Simulation summary

- alpha-SnO [P4/nmm], Pd on Sn's site: DD-RSH-CAM (remark: this charge state isn't settled) nearest-neighbour Pd–O distance, charge state -2 2.40 Å, distance of the Pd atom from the lattice site, charge -2 1.52 Å
- intermetallic Al₃Ir [No. 194], chlorine displaced off-center from the aluminum lattice site, crystallographic Al site with multiplicity 2 and Wyckoff letter b: r²SCAN (remark: the lattice has imaginary phonons in one or more functionals) ΔV_rel, 192-site supercell 8.7 Å3, nearest defect atom–Al distance 2.43 Å, off-center displacement of the Cl defect atom 1.23 Å
- gas-phase dissociation SiEtF⁺ → SiF⁺ + C2H5: ωB97M-V//ωB97X-D3(BJ) (remark: not checked against measurements) 0 K dissociation energy 1.72 eV
- Cu [No. 225], Sb_Cu at the ESF on the (111) plane: r²SCAN (remark: this method missed its lab check) change in fault energy per 1% of sites, estimated for a dilute random solid solution -12.9 mJ/m²
- two-layer vdW heterostructure stacked AbA CbC with WSe₂ beneath WSSe (Se-W-S from the bottom), site order bottom to top, uppercase = anion, coherently strained layers: HSE06 on r2SCAN+rVV10 geometries (remark: not checked against measurements) computed bandgap 1.88 eV
- fluorine-passivated α-Al₂O₃(0001) with 10.2 fluorine atoms per nm², reaction Al* + 3 F* + Hhfac(g) → Al vacancy + AlF2(hfac)(g) + HF(g) at a top Al atom (originally bonded to 3 F and 3 O), 1.37 nm² cell of a rebuilt version of the surface: HSE06-D3(BJ)//r2SCAN+rVV10 (remark: r2SCAN+rVV10 missed its lab check on which materials etch; the starting site has a lower form; the surface has many rebuilt forms, and lower ones may exist) energy change of the overall reaction per etched atom 3.60 eV
- Si, vanadium at a substitutional site, charge -1, spin 1, about Td symmetry, nucleus: Si with 4 Si at 2.35 to 2.36 Å, 5.95 Å from the atom with the most spin, mean of 12 alike: DD-PBE0 on HSE06 geometries N↑ − N↓ in the atom's Voronoi cell -0.002 electrons
- gaseous BrNO, name: nitrosyl bromide: ωB97M-V//ωB97X-D3(BJ) nitrogen 2p content of the orbital containing the added electron in the fragmented negative ion 62 %, oxygen 2p content of the orbital containing the added electron in the fragmented negative ion 37 %, square root of the mean-square radius of the fragmented anion's excess-electron orbital 1.1 Å
- gas-phase ion-pair formation e⁻ + Hf(NEt2)3 → Hf(NEt2)2⁺ (rearranged) + NEt2⁻ + e⁻: r2SCAN-D4//ωB97X-D3(BJ) (remark: not checked against measurements) thermodynamic energy threshold E_thr at 0 K 8.24 eV
- H interstitial in amorphous In-Ga-Zn-O (In:Ga:Zn = 3:1:2), E_F = E_CBM, μ = ½E(H₂): DD-PBE0 (remark: a learned potential made the glass; not checked against measurements; some of its traps are shallow in r2SCAN, and may ionise in a larger cell) standard deviation of the defect formation energy across sites (q = -1) 0.48 eV
- amorphous GaZnO_x (Ga/Zn = 1/5), Zn atom (bonded to 5 O; 3.78 Å from the defect) at an O vacancy (charge 0; the missing O was bonded to 4 Zn; nearest metals Zn at 1.4 Å, Zn at 1.9 Å, Zn at 1.9 Å, Ga at 3.3 Å and Zn at 3.5 Å): r²SCAN (remark: such values missed their lab check; a learned potential made the glass) ⁶⁷Zn quadrupolar coupling constant C_Q -16.8 MHz, asymmetry parameter of the nuclear quadrupole interaction 0.81
- amorphous mixed oxide of indium, gallium and zinc in the atomic proportions 4:2:3, O atom (bonded to 1 In, 1 Ga and 1 Zn; to 2 In, 1 Ga and 1 Zn without the defect; 2.30 Å from the defect) at an O vacancy (charge +2; the missing O was bonded to 1 In, 1 Ga and 2 Zn; nearest metals Zn at 2.1 Å, In at 2.5 Å, Ga at 2.6 Å, Zn at 2.7 Å and Zn at 3.5 Å): HSE06 on r2SCAN geometries (remark: such values missed their lab check; a learned potential made the glass; includes a lasting rearrangement of the glass) ¹⁷O QCC (C_Q) 2.98 MHz